[r²SCAN] orthorhombic RhCu5Au6 intermetallic (Immm, orthorhombic): intensity reflection coefficient at 450 nm = 56 %, intensity reflection coefficient at 550 nm = 66 %, intensity reflection coefficient at 633 nm = 69 %, intensity reflection coefficient at 650 nm = 69 %
[r²SCAN] tetragonal HfAgAu intermetallic (I4mm, tetragonal): intensity reflection coefficient at 450 nm = 51 %, intensity reflection coefficient at 550 nm = 51 %, intensity reflection coefficient at 633 nm = 47 %, intensity reflection coefficient at 650 nm = 46 %
[r²SCAN] orthorhombic SrCaPdPt intermetallic (Amm2, orthorhombic): intensity reflection coefficient at 450 nm = 48 %, intensity reflection coefficient at 550 nm = 46 %, intensity reflection coefficient at 633 nm = 47 %, intensity reflection coefficient at 650 nm = 48 %
[r²SCAN] orthorhombic MgHfPt intermetallic (Pnma, orthorhombic): intensity reflection coefficient at 450 nm = 41 %, intensity reflection coefficient at 550 nm = 39 %, intensity reflection coefficient at 633 nm = 47 %, intensity reflection coefficient at 650 nm = 49 %
[r²SCAN] tetragonal Pt2ZnIn intermetallic (I4/mmm, tetragonal): intensity reflection coefficient at 450 nm = 47 %, intensity reflection coefficient at 550 nm = 42 %, intensity reflection coefficient at 633 nm = 56 %, intensity reflection coefficient at 650 nm = 58 %
[r²SCAN] orthorhombic Nb3AsN (Cmcm, orthorhombic): intensity reflection coefficient at 450 nm = 55 %, intensity reflection coefficient at 550 nm = 55 %, intensity reflection coefficient at 633 nm = 57 %, intensity reflection coefficient at 650 nm = 59 %
[r²SCAN] LaRhCuGa2 (I-4m2): intensity reflection coefficient at 450 nm = 44 %, intensity reflection coefficient at 550 nm = 50 %, intensity reflection coefficient at 633 nm = 57 %, intensity reflection coefficient at 650 nm = 57 %
[r²SCAN] monoclinic Ag2Au4In3 intermetallic (C2/m, monoclinic): intensity reflection coefficient at 450 nm = 75 %, intensity reflection coefficient at 550 nm = 76 %, intensity reflection coefficient at 633 nm = 75 %, intensity reflection coefficient at 650 nm = 75 %